First-principles data

We ran r²SCAN on r²SCAN+rVV10 geometries on a surface O atom (bonded to H, O and Hf; donating an H bond to F; 0.2 Å below the adsorbate-free surface's top heavy atom) beside reacted XeF2 (split into Xe (on Hf) and 2 × F (on Hf)) on (-111)-oriented monoclinic HfO2 after surface hydroxylation (2.3 × 10¹⁴ terminal and 2.3 × 10¹⁴ bridging OH groups/cm²) (surface concentration Γ = 0.76 nm⁻²) (remark: other products may be lower) and found that its Bader charge on O in the ground state is -0.73 e.
When an O atom (in C4H11OSi; bonded to C and Si; accepting an H bond from O) of the adsorbed product of the step O-H* + SiMe3(OEt) → O-SiMe2(OEt)* + CH4 on SiO2 (amorphous, 4.1 surface OH per nm²) (surface concentration Γ = 0.69 nm⁻²) is calculated with r²SCAN on r²SCAN+rVV10 geometries (remark: one small patch, and a learned potential made the glass; the surface is metastable, as it has a lower form; the product may have lower forms), the Bader charge on O in the ground state is -1.39 e, the final-state partial charge on O from Bader analysis, including the charge of the core hole is -0.80 e and the screening electrons gained by the adsorbate with the core hole (Bader count, which overstates charge transfer) is 0.11.